DFT results

According to MACE-MPA-0 (machine-learned potential), La substituting for Ba in BaPdAlSi2 (I-4m2) (1 in 5) has a substitution energy of -1.14 eV.
According to GGA-PBEsol, silver on the copper site (Ag_Cu) in Ba₂CuIr (#160) (site fraction 1/7) has a substitution energy of 0.21 eV.
At the HSE level, chlorine on the sulfur site (Cl_S) in Nb₅S₄ (#87) (site fraction 1/12) shows a substitution energy of 1.65 eV.
According to MACE-MPA-0 (machine-learned potential), lithium on the gallium site (Li_Ga) in chalcopyrite CuGaTe₂ (#122) (site fraction 1/8) has a substitution energy of -0.22 eV.
According to DFT-LDA, Sn substituting for Ti in corundum-type Ti2O3 (R-3c) (1 in 16) (remark: doubtful: it includes the strain energy of another functional's geometry) has a substitution energy of 5.67 eV.
At the r2SCAN-L level, Pb substituting for Sb in Ni3Sb (Pm-3n) (1 in 8) (remark: doubtful: it includes the strain energy of another functional's geometry) shows a substitution energy of 1.28 eV.
At the PET-OMat-S (machine-learned potential) level, lutetium on the yttrium site (Lu_Y) in Al₂Cu₃Y (#63) (site fraction 1/4) shows a substitution energy of 0.13 eV.
At the HSE level, lutetium on the titanium site (Lu_Ti) in Ba₂O₄Ti (#14) (site fraction 1/4) shows a substitution energy of 3.96 eV.
At the optB86b-vdW level, bromine on the sulfur site (Br_S) in Bi₂Rh₃S₂ (#199) (site fraction 1/8) (remark: doubtful: it includes the strain energy of another functional's geometry) shows a substitution energy of 0.78 eV.
According to r2SCAN+rVV10, germanium on the aluminum site (Ge_Al) (10-fold site) in τ4-Al₃FeSi₂ (#60) (site fraction 1/12) (remark: doubtful: it includes the strain energy of another functional's geometry) has a substitution energy of 0.76 eV.
According to SOGGA, selenium on the arsenic site (Se_As) in AgAsS (#62) (site fraction 1/8) (remark: doubtful) has a substitution energy of 0.57 eV.
According to r2SCAN+D3(BJ), arsenic on the antimony site (As_Sb) (next to 3 Se and 3 Te) in Sb₂Se₂Te (#160) (site fraction 1/14) has a substitution energy of 0.38 eV.
At the OFR2 level, Be substituting for Al (next to 3 C) in Al8C3N4 (R-3m) (1 in 24) (remark: doubtful: it includes the strain energy of another functional's geometry) shows a substitution energy of 0.90 eV.
At the DFT-LDA level, lead on the indium site (Pb_In) in ordered In₀.₁₂₅Al₀.₈₇₅As (#25) (site fraction 1/4) (remark: doubtful) shows a substitution energy of 1.39 eV.
At the GGA-PBEsol level, Mo substituting for Ru in VMnRuZn (F-43m) (1 in 8) (remark: doubtful) shows a substitution energy of 1.15 eV.
At the rMS-RPBEl level, Pt substituting for Ir in IrSb (P63/mmc) (1 in 24) (remark: doubtful: it includes the strain energy of another functional's geometry) shows a substitution energy of -0.59 eV.